When the ScRe2/6H-SiC(000-1) contact is calculated with r²SCAN, the interface energy is 0.94 J/m².
We ran r2SCAN+rVV10 on copper(I) sulfide (101) with a diplatinum silicide (100) overlayer and found that its shortest distance across is 2.39 Å and its interface dipole is 0.40 eV.
We ran HSE06 on Mg_Ga at the Ag(110)/GaAs(110) interface (2.2 x 10^14 cm^-2) (remark: an idealized interface; the same calculation in r2SCAN failed its lab check on Si and Ge) and found that its shift of the electron barrier (doped less clean) is 0.17 eV.
We ran r²SCAN on the Y5Si3/silicon(100) contact, with P segregation and found that its interface energy is -0.04 J/m².